Calculated properties

Within optB86b-vdW on r2SCAN geometries, dissolved Mo in Ta4N3 [I4/mmm] (an ordered alloy, rich limits set by the pure elements or spontaneous vacancies, ignoring other compounds) (remark: the same calculation in r2SCAN missed its lab check) is found to have an equilibrium activation energy of diffusion by Ta vacancies, from its most stable site (Ta-rich) of 5.30 eV and an equilibrium activation energy of diffusion by Ta vacancies, from its most stable site (N-rich) of 4.51 eV.